Computed values

1. Ru adatom on free-standing monolayer 2H-MoTe2: dielectric-dependent range-separated hybrid r2SCAN stable charge state at midgap Fermi level 0.00 e, most positive stable charge state 1 e, minimum stable defect charge q_min -1 e
2. (benzene)(1,3-cyclohexadiene)ruthenium adsorbed on bare Cu(111), coverage 1.14 per nm², intact: r2SCAN+rVV10 Q_Bader(adsorbate), net 0.05 e, adsorption-induced work function change -0.93 eV
3. 4H-SiC, pair made of a vacancy on the carbon sublattice and a vacancy on the silicon sublattice, 4H polytype, charge -3, spin 1/2, on the hexagonal site of C and the quasi-cubic site of Si, about Cs symmetry, nucleus: Si with 3 C at 1.90 to 1.95 Å, 3.06 Å from the atom with the most spin, mean of 2 alike: DD-PBE0 on HSE06 geometries Voronoi spin population of the atom 0.099 electrons
4. gaseous MoCpH(CO)⁺, doublet, cation of: carbonyl(cyclopentadienyl)hydridomolybdenum: ωB97M-V//ωB97X-D3(BJ) quartet–doublet electronic energy gap (E_Q − E_D) 0.18 eV
5. the reaction SiClN(CH3)2* → SiN(CH3)2* + Cl* on Si-terminated IrSi(011) (axes b < a < c): rev-vdW-DF2 (remark: this method missed its lab check) activation energy (E_a) relative to the adsorbed reactant state 0.69 eV
6. θ-Al2O3 (space group C2/m), Si on Al's site next to interstitial H, in its lowest form at each charge: DD-r2SCAN (remark: not checked against measurements) defect relaxation volume for q = 0 1.2 Å^3, strain derivative of the formation energy in charge state 0 under tensile biaxial strain in the (001) plane 13 meV/%, formation energy change per unit tensile strain under [100] uniaxial stress, defect charge 0 -49 meV/%
7. gas-phase reaction SeH(OiPr) → SeH + OiPr: a collision-limit estimate on PBE0-D3(BJ) (remark: not checked against measurements) log₁₀ of the upper-bound high-pressure-limit rate coefficient in s⁻¹ at 200 °C -5.3, log₁₀ of the upper-bound high-pressure-limit rate coefficient in s⁻¹ at 300 °C -1.3, log₁₀ of the upper-bound high-pressure-limit rate coefficient in s⁻¹ at 400 °C 1.5
8. dissociative ionization of gaseous PtBr2 into PtBr + Br⁺ + 2 e⁻ by electron impact: B2GP-PLYP-D3(BJ)//ωB97X-D3(BJ) (remark: not checked against measurements) thermodynamic threshold energy at 0 K 14.73 eV
9. dissociation of adsorbed AlHCl into adsorbed AlCl and an adsorbed H atom on Al-terminated γ-TiAl(110): rev-vdW-DF2 (remark: this method missed its lab check; no saddle was found on the path) activation energy along the proposed path, from the adsorbed reactant 0.06 eV
10. m-HfO2, pair made of nitrogen on the oxygen site and interstitial hydrogen, on the O site with 4 Hf neighbours at a mean 2.20 Å, net spin 1 μB at charge -1 and 0 μB at charge -2, in a metastable form at charge -1: hybrid DFT (HSE06) (remark: one charge is never the lowest (negative U); the pair isn't bound at some charges; such values missed their lab check) E_rel (q = -1, from the q = -2 geometry) 1.64 eV, S_HR in charge state -1, from the geometry of charge state -2 49, effective phonon energy at charge -1, -1/-2 configuration coordinate 30 meV, E_rel (q = -2, from the q = -1 geometry) 2.03 eV, S_HR in charge state -2, from the geometry of charge state -1 49, effective phonon energy at charge -2, -1/-2 configuration coordinate 39 meV
11. loss of one H atom from adsorbed CH3CH2CH2CH3 to the Ni/Si-terminated NiSi(111) surface, leaving CH3CH2CH2CH2* and H*: RPBE//rev-vdW-DF2 (remark: not checked against measurements) reaction energy relative to isolated adsorbed species, without coadsorbate interactions -0.66 eV
12. Y-doped wurtzite Al0.67Sc0.33N with Y on 16.7% of cation sites, (0001) film at +3% biaxial strain, one quasi-random Al24Sc16Y8N48 cell: r2SCAN+rVV10 volume per cation site 25.38 Å^3, c/a ratio 1.360, average internal parameter u 0.4342, half the trace of the in-plane stress tensor (tensile positive) 5.6 GPa
13. a-Si3N4 (NH2 areal density = 4.3 nm⁻², NH areal density = 4.3 nm⁻²), etch step (*N)3Si(NH2) + HF(g) → (*N)2SiF(NH2) + *NH (HF breaking the Si-N back bond), at the Si that starts bonded to N at 1.72, N at 1.75, N at 1.77 and N at 1.77 Å, whose 1.77 Å bond breaks, 1.16 nm² cell: r2SCAN+rVV10 (remark: this method missed its lab check on barriers; a higher saddle may lie on the way; its edge-sharing tetrahedra may be unusually reactive; one patch of a glass that a learned potential made; one site of one small amorphous model; the saddle covers only a later part of the step; the saddle covers only part of the step; the surface is metastable, as it has a lower form) E_a,rev 2.12 eV
14. the Σ27 (115)[1-10] symmetric tilt grain boundary in CsCl-type IrAl: DFT (r2SCAN) nearest-neighbor Al-Al distance (shortest) 2.58 angstrom, shortest Al–Ir interatomic distance 2.41 angstrom, nearest-neighbor Ir-Ir distance (shortest) 2.71 angstrom
15. amorphous Ga-Zn oxide (Ga:Zn = 2:1), O atom (bonded to 2 Ga and 1 Zn; 2.50 Å from the defect) at an O vacancy holding one H (charge +1; as H on metal; the missing O was bonded to 3 Ga; nearest metals Ga at 1.8 Å, Ga at 2.0 Å, Ga at 2.3 Å, Zn at 3.2 Å and Ga at 3.3 Å): HSE06 on r2SCAN geometries (remark: such values missed their lab check; a learned potential made the glass) C_Q(¹⁷O) 5.67 MHz
16. the gas-phase dissociative electron attachment e⁻ + SiMeEt → SiMe⁻ + C2H5: ωB97M-V//ωB97X-D3(BJ) (remark: not checked against measurements) thermodynamic threshold energy at 0 K 2.34 eV
17. a random bcc W0.917Si0.083 alloy: DFT (r2SCAN) unit cell parameter a 3.149 angstrom, mean nearest-neighbour Si-Si distance 2.904 angstrom, mean d(Si-W) 2.726 angstrom, mean nearest-neighbour W-W distance 2.727 angstrom
18. P42/nmc tetragonal ZrO2 containing 6.25% titanium on the metal sites, clamped to the polar phase's (001) plane at -3% biaxial strain, in its own lowest orientation, one quasi-random Zr30Ti2O64 cell: DFT (LDA) (remark: the same calculation in r2SCAN+rVV10 missed its lab check) mean static dielectric constant at fixed strain 40.4, static relative permittivity perpendicular to the film (constant strain, fourfold axis normal to the film) 20.9, lowest principal low-frequency permittivity at constant strain, electronic plus ionic 20.8, second-largest principal static permittivity at constant strain 44.9, maximum principal value of the clamped static dielectric tensor (constant strain) 55.5
19. otherwise clean Si(001)-(2×1) with all first-layer atoms being Ge, reaction H* + H* → H2(g) (recombinative desorption) at neighbouring atoms of two dimers in one row (Ge-H and Ge-H), 2.36 nm² cell: transition-state theory on HSE06-D3(BJ)//r2SCAN+rVV10 (remark: r2SCAN+rVV10 missed its lab check on barriers; a state with two lone dangling bonds may have a lower, spin-polarized form) log10(k/s⁻¹) from the start of the reaction path at 400 °C 2.1, log10(k/s⁻¹) from the start of the reaction path at 600 °C 4.7, log10(k/s⁻¹) from the start of the reaction path at 800 °C 6.3, log10(k/s⁻¹) from the start of the reaction path at 1000 °C 7.4
20. HfCp(NMe2)3 adsorbed on bare β-Mo2N(001), coverage 0.69 per nm², intact: r2SCAN+rVV10 (remark: the surface is metastable, as it has a lower form) Q_Bader(adsorbate), net -0.39 e, adsorption-induced work function change -1.01 eV
21. bare (0001) face of ruthenium, reaction Hf(NEtMe)4 → C12H31HfN4* + H* (by C-H scission; Hf(NEtMe)4 = tetrakis(ethylmethylamido)hafnium) at a full inhibitor layer of (dimethylamino)trimethylsilane (bound by SiMe3(NMe2) → SiC5H14N* + ½ H2; 1.9 per nm²), 1.57 nm² cell, gas at 10 Pa: transition-state theory on optB88-vdW//r2SCAN+rVV10 (remark: not checked against measurements; an unconfirmed saddle; the inhibitors move aside, over an unknown barrier; with estimated vibrations) activation energy for reaction out of the adsorbed state from the Arrhenius equation at 250 °C 0.54 eV, log10 of the first-order rate constant for reaction of the adsorbed species, in s⁻¹, at 250 °C 4.5, log10 of the rate constant of the reverse reaction in s⁻¹ at 250 °C 6.3, log10 of the reaction probability at 250 °C -8.5
22. isolated system of one neutral nitrogen atom and one neutral lutetium atom, lowest electronic state found, classical scattering by the repulsive part of the potential, by centre-of-mass energy: scalar-relativistic ωB97M-V (remark: not checked against measurements) momentum transfer cross-section σ_mt at a collision energy of 100 eV 2.60 Å², momentum transfer cross-section σ_mt at a collision energy of 300 eV 1.62 Å², momentum transfer cross-section σ_mt at a collision energy of 1000 eV 0.835 Å², momentum transfer cross-section σ_mt at a collision energy of 3000 eV 0.399 Å²
23. 3C-SiC (F-43m) with Te on 3.7% of the C sites (1.8×10²¹ cm⁻³), periodic array of neutral dopants, at the undoped r2SCAN lattice, no spin-orbit coupling: HSE06 on r2SCAN geometries (remark: this method missed its lab check) calculated band gap change of the undoped host at the same electron concentration in a jellium background -0.120 eV, m*_e,opt of the undoped host at matched carrier density with jellium compensation 0.402 mₑ, bare plasma frequency ω_p of the dopant-free host with equally many electrons in jellium 3.51 eV
24. gaseous RhI(PF3)2: ωB97X-D3(BJ) dipole moment 2.36 D
25. B82-Zr2Al (space group P63/mmc), r2SCAN structure: r2SCAN + spin-orbit coupling ⟨v_F⟩ 3.89 ×10⁵ m/s
26. gaseous Cu(NH2)2, name: diamidocopper: ωB97M-V//ωB97X-D3(BJ) anion relaxation energy (E_relaxed − E_neutral geometry) -0.27 eV
27. adsorbed BHF2 on Mo(111): r2SCAN+rVV10//rev-vdW-DF2 (remark: the same calculation in rev-vdW-DF2 missed its lab check) ΔE_ads (negative for stable adsorption) -1.45 eV, E_form (ref. HF(g), BH3(g), H2(g)) -4.46 eV
28. CH3CH2CH2(a) → CH3CH2CH(a) + H(a) on the Al-terminated (100) face of RuAl: optB88-vdW//rev-vdW-DF2 (remark: the same calculation in rev-vdW-DF2 missed its lab check) activation energy (E_a) relative to the adsorbed reactant state 1.92 eV
29. hydroxylated wurtzite ZnO(0001) with 5.6 bridging OH per nm², after adsorbing 5.5 HF per nm², 1.08 nm² cell: r2SCAN+rVV10 (remark: a rebuilt layer, which a real surface needn't reach; the polar slab has an unscreened field) Q_Bader (mean, before modification) of surface Zn that ends up bonded to 1 added F 1.30 e, final-state mean Bader charge of surface zinc bonded to 1 added F 1.33 e, mean Zn–O back-bond length before modification, for back bonds that stay intact, surface Zn bonded to 1 of the added F 1.972 angstrom, mean interatomic distance along intact Zn–O back bonds in the modified surface, for surface Zn binding 1 added F 1.971 angstrom
30. bond scission of adsorbed SiH2CH2CHCH2 that gives CH2CHCH2* and SiH2* on the Si-terminated (111) surface of NiSi2: harmonic transition-state theory on optB88-vdW//rev-vdW-DF2 (remark: the same calculation in rev-vdW-DF2 missed its lab check on barriers; no saddle, as the path falls straight to the products) log10 of the forward rate constant in s⁻¹ at 200 °C 2.8, log10 of the forward rate constant in s⁻¹ at 300 °C 4.7, log10 of the forward rate constant in s⁻¹ at 400 °C 6.1, common logarithm of the rate constant of the back reaction in s⁻¹ per site, at 300 °C and unit coverages 7.5
31. a-MoO3 with 4.1 OH/nm² (Mo native oxide model), MoOF4 adsorbed, 1.46 nm² cell: transition-state theory on r2SCAN+rVV10 (remark: not checked against measurements; one patch of a glass that a learned potential made) activation energy for molecular desorption from the Arrhenius equation at 250 °C 0.96 eV, log10 A (s⁻¹), molecular desorption, 250 °C 16.9, log10 of the molecular desorption rate constant in s⁻¹ at 150 °C 5.4, log10 of the molecular desorption rate constant in s⁻¹ at 250 °C 7.7, log10 of the molecular desorption rate constant in s⁻¹ at 350 °C 9.1, log10 of the molecular desorption rate constant in s⁻¹ at 450 °C 10.2
32. SiCl4 adsorbed on diamond(100)-(2×1), with one H on each dimer atom, coverage 0.99 per nm², intact: r2SCAN+rVV10 (remark: not checked against measurements) binding energy to the surface (negative if bound) -0.35 eV